Computed values

formula  symmetry  case  method  remark  result  experimental value
akimotoite (MgSiO3)  R-3, #148  -  optB88-vdW  -  calculated band gap 6.5 eV  MgSiO3 (enstatite, Pbca): band gap 8.8 eV (300 K, normal-incidence specular reflectance)
ordered Hf0.5Zr0.5S2  P2/m, #10  two-dimensional structure, 1 layer thick  optB88-vdW  -  ionization potential 6.5 eV  -
nickel platinum silicide (Ni5PtSi3)  Amm2, #38  -  MACE-MPA-0 (machine-learned potential)  doubtful: it relaxed to a cell whose proportions differ from the given one's by over 8%  transverse speed of sound in a polycrystal 2.356 km/s; elastic Debye temperature 346.0 K  -
tungsten niobium carbide (W2Nb2C3)  I4/mmm, #139  neutral interstitial O, 35-atom supercell, elemental reference states  DFT-PBE  doubtful: it includes the strain energy of another functional's geometry  formation energy -2.2 eV  -
lithium aluminum gallium oxide (Li3Al2GaO6)  C2/m, #12  -  PBE+D3  -  formation energy -2.4 eV per atom  -
Zn3Pb2SiCl18  -  sheet  HSE06@PBE  -  calculated band gap 2.8 eV  -
Ti2TaPd3SiGe2  Pm  -  DFT-r2SCAN  -  mean distance from Ge to its 9 nearest neighbours 2.625 Å; mean distance from Si to its 9 nearest neighbours 2.600 Å  -
Hf4C3N  Pm-3m, #221  O incorporated on the C sublattice, on 1 of 12 sublattice sites  DFT-PBE  -  density of states within about 0.4 eV of the Fermi level 0.180 states/eV per atom  -